We ran DFT (r2SCAN) on CoIrGe4 in No. 123 and found that its unit-cell parameter a is 4.027 Å, its length of lattice vector c is 5.888 Å, its density is 9.419 g/cm³, its mean nearest-neighbour (NN) spacing is 2.454 Å and its average distance from Co to its 8 nearest neighbors is 2.434 Å.
We ran MACE-MPA-0 (machine-learned potential) on Cs2Pb2STe2 in C2/m (remark: doubtful: it relaxed to a cell whose proportions differ from the given one's by over 8%) and found that its cell volume per atom is 46.6 Å3/atom.
We ran rVV10 on Hf3S3SeTe2 in No. 157 (applied [11-20]–[0001] shear of +3.38%) and found that its theoretical direct gap Eg,dir is 0.928 eV.
We ran DFT (LDA) on NiAlW2 in No. 25 (in the unit cell of W2IrNi) and found that its density of electronic states g(E) within roughly 0.2 eV on either side of the Fermi level is 0.887 states/eV per atom and its Fermi velocity averaged over the Fermi surface is 2.709 10⁵ m/s.
We ran hybrid DFT (HSE06) on Fe2Ba2OSe2F2 in No. 139 and found that its net magnetization is 0.89 μ_B/atom.
When Ti3Ta2N5 in No. 187 is calculated with PET-OMat-S (machine-learned potential), the E_form is -1.41 eV/atom.
When Ba4SeS2Te in Pmmm is calculated with DFT (r2SCAN), the maximum first-shell S–neighbour separation r_max is 3.353 Å.
When PtSn2Te6 in No. 164 is calculated with DFT (LDA), the cell volume per atom is 27.2 Å3/atom.